First-principles data

Hg3In2Se6 (Cm, #8) by r²SCAN with spin-orbit coupling → αR (VBM, r2SCAN) 0.36 eV Å, valence-band-edge valley splitting calculated with r²SCAN 0.000 meV
In2GaAsTe3 (Pmm2, #25) by r²SCAN with spin-orbit coupling → αR (VBM, r2SCAN) 3.09 eV Å, valence-band-edge valley splitting calculated with r²SCAN 0.000 meV
Pb3InS3I (P3m1, #156) by r²SCAN with spin-orbit coupling → αR (VBM, r2SCAN) 0.79 eV Å, valence-band-edge valley splitting calculated with r²SCAN 0.000 meV
CuInSnTe4 (I-4, #82) by r²SCAN with spin-orbit coupling → αR (VBM, r2SCAN) 0.81 eV Å, valence-band-edge valley splitting calculated with r²SCAN 0.000 meV
CaHfO3 (Ima2, #46) by r²SCAN with spin-orbit coupling → αR (VBM, r2SCAN) 0.19 eV Å, valence-band-edge valley splitting calculated with r²SCAN 0.000 meV
CuHg2S2I (Cmc2_1, #36) by r²SCAN with spin-orbit coupling → αR (VBM, r2SCAN) 0.54 eV Å, valence-band-edge valley splitting calculated with r²SCAN 0.000 meV
CuInSnSe4 (I-4, #82) by r²SCAN with spin-orbit coupling → αR (VBM, r2SCAN) 0.07 eV Å, valence-band-edge valley splitting calculated with r²SCAN 0.000 meV
Rb3AuPb4 (Imm2) by r²SCAN with spin-orbit coupling → αR (VBM, r2SCAN) 1.26 eV Å, valence-band-edge valley splitting calculated with r²SCAN 0.000 meV